DFT-PBEsol predicts that GaGe (Cm) has a N(E) within ~0.2 eV of E<sub>F</sub> of 0.241 states/eV per atom and an average Fermi velocity of 9.734 10⁵ m/s. DFT (LDA) gives SnPbSi<sub>6</sub> (P-42m) a softest optical mode frequency at q = 0 (negative if unstable) of 54.55 cm-1. MACE-MPA-0 (machine-learned potential) gives Ca<sub>4</sub>AsSbO (I4mm) (remark: without LO-TO splitting) a maximum zone-center phonon frequency (no LO-TO splitting) of 352 cm-1. DFT-r2SCAN predicts that AgHg<sub>2</sub>AlSe<sub>3</sub>S (Cm) has a volume per atom of 26.1 Å³/atom. DFT-HSE06 gives CuGa<sub>2</sub>AsS<sub>2</sub> (I-4m2) a calculated smallest valence-to-conduction band gap at the same k-point of 1.139 eV. DFT (LDA) gives Pt3Au2Cu (P-3m1) a volume per atom of 14.7 Å³/atom. DFT (LDA) gives ordered Ga<sub>0.75</sub>Al<sub>0.25</sub>P<sub>0.5</sub>As<sub>0.5</sub> (Amm2) (remark: doubtful: it includes the strain energy of another functional's geometry) a formation enthalpy of -0.39 eV atom⁻¹. DFT-r2SCAN predicts that Cs<sub>2</sub>CaCl<sub>2</sub>I<sub>2</sub> (I4/mmm) has a softest optical mode frequency at q = 0 (negative if unstable) of 30.83 cm-1, an average high-frequency dielectric constant of 2.842, a directionally averaged long-wavelength refractive index of 1.686 and a Δn (n<sub>e</sub> − n<sub>o</sub>) of 0.021. EAM (force field) gives Fe<sub>4</sub>Pt<sub>5</sub> (I4/mmm) (remark: without LO-TO splitting) a maximum zone-center phonon frequency (no LO-TO splitting) of 279 cm-1. DFT-r2SCAN gives Pb<sub>3</sub>InO (Pm-3m) a B<sub>0</sub> of 57 GPa. DFT-r2SCAN predicts that Ba<sub>2</sub>AuO<sub>2</sub>Br (R-3m) (remark: without LO-TO splitting) has a maximum zone-center phonon frequency (no LO-TO splitting) of 586 cm-1. DFT-r2SCAN predicts that Rh<sub>2</sub>CuAl<sub>2</sub> (P3m1) has a ρ<sub>0</sub> × λ (∥ c) of 21.38 10⁻¹⁶ Ω m². r2SCAN0 gives Al<sub>2</sub>NP (R3m) (at 10 GPa) a volume per atom of 13.8 Å³/atom. SevenNet-l3i5+D3(BJ) (machine-learned potential) predicts that wurtzite beryllium sulphide has a softest optical mode frequency at q = 0 (negative if unstable) of 148.3 cm-1. DFT-r2SCAN gives ordered BaSe<sub>0.5</sub>Te<sub>0.5</sub> (R-3m) a calculated smallest valence-to-conduction band gap at the same k-point of 2.365 eV. mBEEF gives AuAlS<sub>2</sub> (P6<sub>3</sub>/mmc) a reciprocal of the direction-averaged inverse hole effective mass of 0.643 m0. MACE-MPA-0 (machine-learned potential) gives PtNiAl<sub>2</sub> (Cm) a softest optical mode frequency at q = 0 (negative if unstable) of 119.7 cm-1. r2SCAN+SOC gives TiTa<sub>2</sub>Ge<sub>2</sub>Si<sub>4</sub> (C222) a N(E) within ~0.2 eV of E<sub>F</sub> of 0.233 states/eV per atom. DFT-PBEsol gives MoCuAl<sub>4</sub> (R-3m) a C33 of 173.3 GPa, a C44 of 80.53 GPa, a direction-averaged Drude plasma frequency of 3.934 eV, an unscreened plasma energy in the basal plane of 3.909 eV, a Drude ħω_p (c-axis component) of 3.984 eV and a mean ρ<sub>0</sub> × λ over crystal directions of 15.38 10⁻¹⁶ Ω m². DFT-r2SCAN gives Ga<sub>3</sub>NP<sub>2</sub> (Pmm2) a softest optical mode frequency at q = 0 (negative if unstable) of 81.84 cm-1. DFT-r2SCAN predicts that Rb<sub>3</sub>TaSeTe<sub>3</sub> (R3m) (on the lattice of K3TaSeTe3) has a softest optical mode frequency at q = 0 (negative if unstable) of 38.29 cm-1, an average high-frequency dielectric constant of 4.667 and a directionally averaged long-wavelength refractive index of 2.160. BEEF-vdW gives CaLaLuZn (I4/mmm) a N(E) within ~0.2 eV of E<sub>F</sub> of 1.218 states/eV per atom. PBEsol+DMFT gives Co3Al (Fm-3m) a largest local d moment surviving at long times in the paramagnet of 1.585 μB, a max. instantaneous d moment of 1.866 μB and a quasiparticle mass enhancement factor m*/m<sub>b</sub> of 5.089. r2SCAN+SOC predicts that Ag2TlBiI4Br2 (P1) has a reciprocal of the direction-averaged inverse hole effective mass of 1.020 m0.